{"formula": "amorphous In-Ga-Zn oxide (In:Ga:Zn = 5:1:6)", "case": "In atom (with a share of the trapped electrons; neighbours O at 2.06, 2.25 and 2.33 Å; nearest metal In at 2.88 Å; 3.65 Å from the defect) at interstitial H (charge -1; as a hydroxyl; nearest metals Zn at 2.4 Å, Zn at 2.5 Å, In at 2.7 Å, Zn at 2.9 Å and Zn at 3.3 Å)", "xc": "r²SCAN", "remark": "not checked against measurements; a learned potential made the glass; it may ionize in a larger cell; metals trap two of the electrons, and in HSE06 such forms are almost never as stable as charge +1; without the cell's charged background, about 0.2 eV higher per unit of positive charge; with the core hole its sign may differ", "In 1s binding energy shift in the initial-state approximation, relative to the In mean in the pristine film [eV]": 0.52, "defect-induced initial-state shift in the In 1s binding energy of the same atom [eV]": 0.01}
{"formula": "Si(CH3)(CHCH2)/Cu(111)", "xc": "RPBE//rev-vdW-DF2", "remark": "the same calculation in rev-vdW-DF2 missed its lab check", "energy of formation from CH4(g), SiH4(g) and H2(g) [eV]": 3.45}
{"formula": "BH2OH/Ru(0001)", "xc": "r2SCAN+rVV10//rev-vdW-DF2", "remark": "the same calculation in rev-vdW-DF2 missed its lab check", "energy of adsorption (negative = exothermic) [eV]": -2.51, "energy of formation from BH3(g), H2O(g) and H2(g) [eV]": -3.92}
{"formula": "α-quartz SiO2", "sg": "P3221", "case": "B on Si's site next to a vacancy of O, charge 0, spin 1/2, about C1 symmetry, nucleus: O with 2 Si at 1.61 to 1.62 Å, 1.62 Å from the atom with the most spin, the higher in isotropic coupling's size of 2 such", "xc": "r2SCAN on HSE06 geometries", "e²qQ/h for ¹⁷O [MHz]": -5.25, "∫(ρ↑ − ρ↓) dV over the atom's Voronoi cell [electrons]": 0.057}